Simulation summary

## orthorhombic C2F6Br5SeTa (space group Cmc21)
rVV10 results
remark: doubtful
orientationally averaged effective hole mass (harmonic average): 2.392 m_0

## rhombohedral SrPbF6 (space group R-3)
MN15-L results
remark: doubtful
orientationally averaged effective hole mass (harmonic average): 2.755 m_0